compound & symmetry & theory & remark & highest zone-center phonon [cm⁻¹] \\
\hline
tetragonal Cs$_2$InI$_5$ & P4/mmm, no. 123 & DFT-LDA & without LO-TO splitting & 156 \\
hexagonal Y$_3$PdNiCuSi$_3$ & P$\bar{6}$, no. 174 & SevenNet-0 (machine-learned potential) & without LO-TO splitting & 269 \\
tetragonal FeIr$_4$Cd$_3$ & P4/mmm, no. 123 & MACE-MPA-0 (machine-learned potential) & without LO-TO splitting & 212 \\
tetragonal RhCuIn$_3$ & I4mm, no. 107 & PET-OMat-S (machine-learned potential) & without LO-TO splitting & 161 \\
HgMgTe2 & R3m & vdW-DF & without LO-TO splitting & 232 \\
orthorhombic Cu$_2$SnSeTe$_2$ & Cmc2$_1$, no. 36 & SevenNet-0 (machine-learned potential) & without LO-TO splitting & 172 \\
trigonal Na$_2$PtC$_6$N$_6$ & P$\bar{3}$1m, no. 162 & GGA-PBEsol & without LO-TO splitting & 2265 \\
tetragonal Ru$_5$Co$_3$PtNi & P4mm, no. 99 & MACE-MPA-0 (machine-learned potential) & without LO-TO splitting & 214 \\